Computed values

At the HSE06 level, a Si_Sn center in A15 Ta3Sn (1/8 substitution) shows a near-Fermi-level density of states (DOS, window half-width ≈ 0.4 eV) of 0.727 states/eV per atom.